Computed values

At the r2SCAN+rVV10 level, In2AgCu3 (P1) (remark: doubtful: the cell and its end members may not have kept one structure) shows a ΔE_mix vs. C2/c Ag2In and C2/c Cu2In of 1.375 meV atom⁻¹.